Simulation summary

* Sn4SeTe3(110) surface (P2/c, monoclinic), 11.1 Å film: HSE06 calculated band gap 0.7 eV
* Al4CO4(110) surface (Cmc2_1, orthorhombic), 9.6 Å film: WC calculated band gap 0.2 eV